AgInPCl (Cm), Mg substituting for In, under +4.5% of biaxial strain in the (10-10) plane (on the ordered crystal's own axes), 11.1% Mg by HSE06 (remark: doubtful) => net spin magnetization integrated over the cell 1 μ_B
CuCrS₂ (R3m), neutral Cr-on-Cu antisite defect (CrCu), simulation box of 28 atoms by r2SCAN => net spin magnetization integrated over the cell 24 μ_B, max. atomic spin moment ms 3.242 μ_B